Calculated properties

According to ωB97M-V//r²SCAN+rVV10, NH₂ on amorphous Ta₂O₅ with 4.7 OH/nm² (coverage 0.79 per nm², reacted: NH4 (with H2 from the surface, unbound)) (remark: not checked against measurements; one small patch, and a learned potential made the glass; the surface is metastable, as it has a lower form; other products may be lower) has a reactive adsorption energy relative to the gas-phase molecule (negative = exothermic) of -0.60 eV. At the PBEsol on HSE06 geometries level, the (Se(As)–Va(Ga)) defect complex in GaAs (charge -1, spin 1/2, about Cs symmetry, nucleus: As with 3 Ga at 2.43 to 2.47 Å, with the most spin, mean of 2 alike) (remark: probably depends on the cell's size) shows a quadrupole coupling constant e²qQ/h of ⁷⁵As of 31.6 MHz and a Voronoi spin population of the atom of 0.186 electrons. At the PBE0-D3(BJ)//ωB97X-D3(BJ) level, gas-phase electron-impact dissociative ionization of W(CO)₅·py to W(CO)₅⁺ + neutral pyridine, with 2 electrons outgoing (py: pyridine) (remark: not checked against measurements) shows a thermochemical reaction threshold ΔE(0 K) of 10.01 eV. According to r²SCAN on HSE06 geometries, the (F(O)–P(Si)) defect complex in hafnon (HfSiO₄) (charge +1, spin 1/2, about Cs symmetry, nucleus: O with 1 Si at 1.65 Å and 2 Hf at 2.16 to 2.24 Å, 2.57 Å from the atom with the most spin) (remark: this charge is never the stable one) has a ¹⁷O quadrupolar coupling constant CQ of 2.93 MHz and a Voronoi spin population of the atom of 0.067 electrons. According to rev-vdW-DF2, the band of the antisymmetric In-C stretch of CH3 bonded to In (one mode per cell) at the reacting site after the step InMe3 → InMe2* + Me* on uncovered (111) face of rhodium (1.0 nm² per periodic cell) (remark: such values missed their lab check in r2SCAN+rVV10; the product may have lower forms) has a band position (harmonic approximation) of 447 cm⁻¹. According to RPBE on rescaled r²SCAN geometries, (111) cleavage with Hf replacing Ir atoms at the fracture plane in Ir (space group Fm-3m, cubic) (Hf areal density 3.91 nm⁻², i.e. 1 per 4 in-plane primitive cells, uncharged cell, interlayer spacing 2.22 Å at the cut) (remark: the same calculation in r2SCAN missed its lab check) has a change in relaxed work of separation per Hf atom (bulk-to-surface segregation energy, negative if embrittling) of -0.04 eV and a relative change in relaxed work of separation with respect to the pure crystal of -0.7 %. According to ωB97M-V/SMD//B3LYP-D4, the aqueous cleavage of the Ge-Ge bond of Ge(OH)2-Ge on an edge of a ten-atom cage cut from germanium and capped with H, as on a (100) face (a cluster model of germanium) by OH⁻ (3 additional explicit water molecules, 1 M etchant, associative mechanism) (remark: this method missed its lab check; ωB97M-V's barriers for Ge and SiGe are far above those from measured etch rates) has a Gibbs free energy barrier at 25 °C (largest rise from the reactants or any preceding minimum) of 76.0 kJ/mol, a log10 of the per-bond transition state theory rate in s⁻¹ at 25 °C in 1 M etchant of -0.5 and an Eyring log(k2/M⁻¹ s⁻¹) per bond at 25 °C and infinite dilution of -0.5. According to RPBE on r²SCAN geometries, Be on Hf's site in HfB2 (space group P6/mmm) (rich limits set by the pure elements or spontaneous vacancies, ignoring other compounds) (remark: not checked against measurements; may not be converged with the cell's size) has a dissolution energy of Be from bulk Be (Hf-rich) of 4.03 eV and a dissolution energy of Be from bulk Be (B-rich) of 1.10 eV. At the binary-encounter-Bethe (BEB) theory on G0W0 levels//ωB97X-D3(BJ) level, gaseous SiH3(NH2) (name: aminosilane) (remark: this method missed its lab check) shows a peak electron-impact total ionization cross section (TICS) of 7.24 Å². According to TASK, a Ge vacancy near the interface of GeO2 on Ge(001) (0.9 Å into the Ge from interface 1, at a site bonded to 2 Ge + 2 O) (remark: one site in one model; the defect moves or rebonds away from this site; includes a wider rearrangement of the stack; not converged with the cell's size; the same calculation in HSE06 missed its lab check) has a thermodynamic transition level ε(0/-2) relative to the Ge valence band maximum of 0.64 eV. At the r²SCAN level, C on O's site next to interstitial Cu in α-quartz SiO2 (space group P3221) (net spin 1 μB at charge +2 and 2 μB at charge +1) (remark: may be a broken-symmetry spin state; the spin is unsure; one vibration describes it poorly; such barriers missed their lab check, and real ones can be far lower) shows a classical thermal barrier for hole capture from the 1D configuration-coordinate model, starting charge state +1 of 0.13 eV and a Marcus hole-capture barrier, q = +1 of 0.12 eV. At the r²SCAN level, P at the Σ13 (510)[001] symmetric tilt grain boundary in fcc Cu (one solute atom per 0.98 nm²) (remark: only its sign was checked against measurements) shows a change in ideal work of separation per segregant atom, Rice-Wang thermodynamic model, segregant at its most favourable site on either fracture surface (negative if embrittling) of -0.81 eV and a change in the Griffith work of interfacial separation due to the solute (most stable site on either fracture surface) of -0.13 J m⁻². According to r²SCAN, an additional bismuth atom in the amorphous TiB₂ matrix (relaxed from the largest voids, site-averaged) (remark: this method missed its lab check; a learned potential made the glass; the glass settled further at some sites; single hops understate the barrier to diffusion) has a minimum single-hop barrier of 4.77 eV. According to LAK on r²SCAN geometries, an O atom (bonded to 2 In and 2 Zn; to 1 In and 3 Zn without the defect; 3.99 Å from the defect) at interstitial H (charge +1; as a hydroxyl; nearest metals In at 2.6 Å, In at 2.6 Å, In at 2.9 Å, In at 3.4 Å and In at 3.5 Å) in amorphous InZnO_x (In/Zn = 2/1) (remark: such values missed their lab check; a learned potential made the glass) has a NQCC C_Q for ¹⁷O of 1.90 MHz. At the r²SCAN level, a Zn atom (bonded to 4 O; 3.51 Å from the defect) at interstitial H (charge +1; as a hydroxyl; nearest metals Zn at 2.3 Å, Zn at 2.5 Å, Zn at 2.5 Å, In at 2.6 Å and Zn at 2.7 Å) in amorphous InZnO_x (In/Zn = 1/2) (remark: such values missed their lab check; a learned potential made the glass) shows a ⁶⁷Zn NMR quadrupolar coupling parameter C_Q of 17.4 MHz and an EFG asymmetry parameter η of 0.68. At the HSE06 level, a Pt(Zr) center in m-ZrO₂ (charge +2, spin 1, about C1 symmetry, nucleus: Zr with 7 O at 2.05 to 2.28 Å, 3.72 Å from the atom with the most spin) (remark: hardly checked against measurements for such a metal; a lower, rearranged state exists; the isotropic part lacks core polarization) shows a b(⁹¹Zr) (axial hf coupling, A∥ = a + 2b) of -1.14 MHz. According to rev-vdW-DF2, adsorbed cyclo[C(CH₃)(Si)CHCHCHCH] on ScSi(010) with Sc/Si termination (lattice axes ordered c < a < b) (remark: some starts fell apart, so it may be short-lived) has a minimum Si(ads)-Si(surf) bond distance of 2.32 Å, a d(Si_ads–Sc_surf), shortest of 2.73 Å, a d(C_ads–Sc_surf), shortest of 2.79 Å, a maximum C-C bond length within the adsorbate of 1.54 Å and an intra-adsorbate C–Si bond length of 2.01 Å. At the HSE06 ΔSCF on r²SCAN geometries level, a vacancy of Se in zinc-blende ZnSe (space group F-43m) (charge +2, atom: Se with 4 Zn at 2.37 to 2.49 Å, 4.0 Å from the defect) (remark: such values missed their lab check, which had only other elements) shows a Se 3d core-level shift relative to the perfect crystal of 0.78 eV. According to r²SCAN on HSE06 geometries, the (Al(Zr)–W(Hf)) defect complex in ordered Hf₀.₅Zr₀.₅O₂ (space group Pc, monoclinic) (polar orthorhombic phase, Hf and Zr in alternate (001) planes, charge +2, spin 1/2, about C1 symmetry, nucleus: Hf with 7 O at 2.00 to 2.31 Å, 2.28 Å from the atom with the most spin) has a Voronoi spin population of the atom of -0.007 electrons. According to LAK on r²SCAN geometries, an O atom (bonded to 1 Ga and 3 Zn; 3.69 Å from the defect) at an O vacancy holding one H (charge +1; as H on metal; the missing O was bonded to 1 Ga and 2 Zn; nearest metals Ga at 1.7 Å, Zn at 1.9 Å, Zn at 3.3 Å, Zn at 3.3 Å and Ga at 3.3 Å) in amorphous GaZnO_x (Ga/Zn = 1/2) (remark: such values missed their lab check; a learned potential made the glass) has a NQCC C_Q for ¹⁷O of 2.13 MHz. According to HSE06, the (Ca(Al)–Va(O)) defect complex in α-Al₂O₃ (space group R-3c, rhombohedral) (charge 0, spin 1/2, about C1 symmetry, nucleus: O with 4 Al at 1.87 to 1.98 Å, 3.28 Å from the atom with the most spin) has an a_iso(¹⁷O) of -38.1 MHz, an anisotropic ¹⁷O hyperfine coupling constant b (A∥ = a + 2b) of -6.35 MHz, a ¹⁷O quadrupolar coupling constant CQ of 2.24 MHz, an EFG asymmetry parameter η of 0.46, a Voronoi spin population of the atom of 0.055 electrons and an integrated s spin density inside the atomic PAW sphere of 0.004 electrons. At the RPBE//rev-vdW-DF2 level, adsorbed NbCl₅ on Si-terminated NbSi₂(10-12) carrying 5.2 pre-adsorbed I per nm² (slab cell with a surface area of 1.53 nm²) (remark: the same calculation in rev-vdW-DF2 missed its lab check on clean surfaces) shows a binding energy to the surface (negative if bound) of 0.27 eV. At the r²SCAN level, a Cu(Ti) center in anatase TiO₂ (space group I4₁/amd, tetragonal) (net spin moment: 3 μB for charge 0, 2 μB for charge -1) (remark: the same atoms are lower as another defect; the host also self-traps holes; such energies were too low in their lab check) shows a vertical optical transition energy for hole ionization at q = 0 of 1.07 eV. According to r²SCAN+rVV10, a shorted capacitor of tetragonal (P4mm) KNbO3 (001) between V(001) electrodes (16 cation planes thick, ending in NbO2 below and KO above, bcc V strained to fit the film, abrupt single-domain model, polarized away from the top interface, planes counted from the interface that the polarization points away from) (remark: not checked against measurements; the electrode is strained by up to 5.8%) has a DOS at the Fermi level in cation layer 1 of 0.027 per eV per cation, a DOS at the Fermi level in cation layer 2 of 0.47 per eV per cation, a DOS at the Fermi level in cation layer 3 of 0.0045 per eV per cation, a DOS at the Fermi level in cation layer 4 of 0.24 per eV per cation, a DOS at the Fermi level in cation layer 5 of 0.0028 per eV per cation and a DOS at the Fermi level in cation layer 6 of 0.17 per eV per cation. At the rev-vdW-DF2//r²SCAN+rVV10 level, the etch step *MoOCl + *Cl → MoOCl2(g) (the Mo is an adatom, and takes Cl from the terrace) on (110) surface of molybdenum carrying 0.9 Cl per nm² on the terrace (1.12 nm² slab cell) (remark: not checked against measurements) shows an energy of reaction forming the adsorbed product, lowest-energy structure found of 0.61 eV. According to HSE06 on r²SCAN geometries, substitutional Au on the Si site at the core of a vacancy-type Frank partial in Si (space group Fd-3m, cubic) (Burgers vector 1/3⟨111⟩, line along ⟨110⟩, fault plane (111), core structure: 5/7 ring, with every atom fourfold, one defect per 15.4 Å of line) (remark: not checked against measurements) has a ground-state charge of the core-segregated defect with EF at the middle of the band gap of -1 e, an equilibrium charge state q in the bulk for EF = E_VBM + Eg/2 of 0.00 e, a 0/-1 charge-state transition energy at the dislocation core, referenced to the bulk valence band edge of 0.35 eV, a (+1/0) transition level above the bulk valence band maximum for the defect in bulk material of 0.26 eV and a (0/-1) transition level above the bulk valence band maximum for the defect in bulk material of 0.67 eV. At the PBEsol + Kubo-Greenwood level, randomly distributed Zn_Si substitutional defects in TiSi₂ (space group Fddd, orthorhombic) (11.9 defects per 100 lattice sites, i.e. 18% of the Si sublattice, static lattice, directionally averaged) shows a residual (zero-temperature) resistivity of 63.2 μΩ-cm and a concentration-normalised residual resistivity of the defects of 5.3 μΩ cm per % of sites. According to r²SCAN+rVV10, Ca and Sn co-doped wurtzite GaN (12.5% and 12.5% of cation sites, respectively) (zero stress, one Ga₃₆Ca₆Sn₆N₄₈ SQS supercell, best unconstrained minimum-energy path found for switching 48 f.u.) (remark: not checked against measurements) has a polarisation switching barrier of 83.1 meV per formula unit. According to LAK on r²SCAN geometries, an In atom (bonded to 5 O and 1 H; to 5 O without the defect; 2.29 Å from the defect) at interstitial H (charge -1; as H on metal; nearest metals Zn at 1.6 Å, In at 1.9 Å, In at 2.3 Å, Zn at 3.0 Å and Zn at 3.5 Å) in amorphous InGaZnO_x (In/Ga/Zn molar ratio 3/1/1) (remark: such values missed their lab check, which had only other elements; a learned potential made the glass; usually not the lowest form at this charge) has a C_Q(¹¹⁵In) of -183 MHz. According to r²SCAN+rVV10, initially bare rutile GeO2(110), after replacing 0.9 O per nm² by 2 Br each (1.07 nm² cell) (remark: sensitive to the slab's thickness) has a nbb,broken per simulation cell of 0. According to rev-vdW-DF2//r²SCAN+rVV10, the ligand transfer F* + AlH(CH3)2 → H* + AlF(CH3)2, which hands H to a top Hf atom (originally bonded to 6 F) on amorphous form of HfF₄ (1.39 nm² slab cell) (remark: r2SCAN+rVV10 missed its lab check on barriers; a lower path may exist; one site of one small amorphous model; the barrier may be largely the molecule's release from another site) has an activation barrier relative to the adsorbed state of 1.12 eV, an ETS relative to the separated reactants of -0.54 eV, a backward barrier from the adsorbed product state of 0.65 eV and an overall activation energy with desorption included, taken as the largest climb from any state to a later one of 2.06 eV. At the LAK on r²SCAN geometries level, a Ga atom (bonded to 5 O; 3.60 Å from the defect) at an O vacancy (charge 0; the missing O was bonded to 3 Ga; nearest metals Ga at 1.6 Å, Ga at 1.7 Å, Ga at 1.8 Å, Ga at 3.2 Å and Ga at 3.4 Å) in amorphous Ga2O3 (remark: such values missed their lab check; a learned potential made the glass) shows a ⁷¹Ga quadrupolar coupling constant C_Q of -13.2 MHz.